Calculated properties

bare W(110) slab, reaction Mo(NMe2)4 → Mo(NMe2)3* + NMe2* (Mo(NMe2)4 = tetrakis(dimethylamido)molybdenum) at a full inhibitor layer of bis(dimethylamino)dimethylsilane (bound by SiMe2(NMe2)2 → SiC4H12N* + C2H6N*; 1.3 per nm²), in-plane cell area 1.48 nm², pressure of the gas 10 Pa
functional: transition-state theory on rev-vdW-DF2//r2SCAN+rVV10
remark: not checked against measurements; a product has no bond to the surface, and might desorb; the inhibitors move aside, over an unknown barrier; the product can fall back, so it assumes a further step that takes 1 s; with estimated vibrations
log10(r_net / s⁻¹) per site at 150 °C, competing reactions neglected: -30.0
log10(r_net / s⁻¹) per site at 250 °C, competing reactions neglected: -27.4
log10(r_net / s⁻¹) per site at 350 °C, competing reactions neglected: -25.9

amorphous SiO2 with 4.1 OH per nm², carrying the product of O-H* + MoCp2H2 → O-MoH(C5H5)2* + H2, reaction MoH(C5H5)2* + H2 → MoH2(C5H5)* + CpH, in-plane cell area 1.45 nm², pressure of the gas 10 Pa
functional: transition-state theory on rev-vdW-DF2//r2SCAN+rVV10
remark: not checked against measurements; from a constrained structure, not a true saddle; one patch of a glass that a learned potential made; the precursor's own reaction is doubtful; the slab has a lower form; with estimated vibrations
log10(r_net / s⁻¹) per site at 150 °C, competing reactions neglected: -18.0
log10(r_net / s⁻¹) per site at 250 °C, competing reactions neglected: -13.9
log10(r_net / s⁻¹) per site at 350 °C, competing reactions neglected: -11.1
log10(r_net / s⁻¹) per site at 450 °C, competing reactions neglected: -9.1

amorphous Si3N4, surface groups: 4.3 NH2/nm² + 4.3 NH/nm², reaction N-H* + SiH3Cl → N-SiH3* + HCl, in-plane cell area 1.16 nm², pressure of the gas 10 Pa
functional: transition-state theory on optB88-vdW//r2SCAN+rVV10
remark: r2SCAN+rVV10 missed its lab check on sticking probabilities; its edge-sharing tetrahedra may be unusually reactive; one patch of a glass that a learned potential made; the adsorbed by-product has given its proton to another atom; the slab has a lower form
log10(r_net / s⁻¹) per site at 150 °C, competing reactions neglected: 1.5
log10(r_net / s⁻¹) per site at 250 °C, competing reactions neglected: 1.3
log10(r_net / s⁻¹) per site at 350 °C, competing reactions neglected: 1.1
log10(r_net / s⁻¹) per site at 450 °C, competing reactions neglected: 1.0

a-Al2O3 (7.2 OH/nm²), reaction O-H* + MoO2Cl2 → O-MoO2Cl* + HCl at a full inhibitor layer of isopropanol (bound by iPrOH + OH* → C3H7O* + H2O; 3.6 per nm²), less one molecule per cell,, in-plane cell area 1.11 nm², pressure of the gas 10 Pa
functional: transition-state theory on r2SCAN+rVV10
remark: not checked against measurements; one patch of a glass that a learned potential made; the slab has a lower form; with estimated vibrations
log10(r_net / s⁻¹) per site at 250 °C, competing reactions neglected: 0.9
log10(r_net / s⁻¹) per site at 400 °C, competing reactions neglected: 0.5
log10(r_net / s⁻¹) per site at 550 °C, competing reactions neglected: 0.3

bare Ru(0001) slab, reaction RuCpEt(CO)2 → Ru(C5H5)Et(CO)* + CO* (RuCpEt(CO)2 = dicarbonyl(cyclopentadienyl)(ethyl)ruthenium) at a full inhibitor layer of (dimethylamino)trimethylsilane (bound by SiMe3(NMe2) → SiC5H14N* + ½ H2; 1.9 per nm²), in-plane cell area 1.57 nm², pressure of the gas 10 Pa
functional: transition-state theory on rev-vdW-DF2//r2SCAN+rVV10
remark: not checked against measurements; from a constrained structure, not a true saddle; the inhibitors move aside, over an unknown barrier; the top may be a constrained point on the way into the layer; with estimated vibrations
log10(r_net / s⁻¹) per site at 150 °C, competing reactions neglected: -4.2
log10(r_net / s⁻¹) per site at 250 °C, competing reactions neglected: -3.8
log10(r_net / s⁻¹) per site at 350 °C, competing reactions neglected: -3.5